Simulation summary

When beta-FeSO4 is calculated with r2SCAN+U, the formation energy from the elements is -1.6 eV/atom. Measurements on FeSO4 (phase not stated) find a formation enthalpy of -1.604 eV/atom (298 K).

We ran r2SCAN meta-GGA on Y3HfN4 (space group Cmmm) and found that its formation energy from the elements is -2.0 eV/atom.

We ran r2SCAN meta-GGA on Ba4UN4 (space group C2) and found that its formation energy from the elements is -0.9 eV/atom.

When LiGe3SbTe5 (space group Cm) is calculated with r2SCAN meta-GGA, the formation energy from the elements is -0.2 eV/atom.

When CuCrO4 (space group Cmcm) is calculated with r2SCAN+U, the formation energy from the elements is -1.4 eV/atom.

We ran r2SCAN+U on BaCu2O3 (space group Cmmm) and found that its formation energy from the elements is -1.5 eV/atom.

When La7Rh5 (space group C2/m) is calculated with r2SCAN meta-GGA, the formation energy from the elements is -0.7 eV/atom.

When TiGeO4 (space group Cmmm) is calculated with r2SCANh, the formation energy from the elements is -2.6 eV/atom.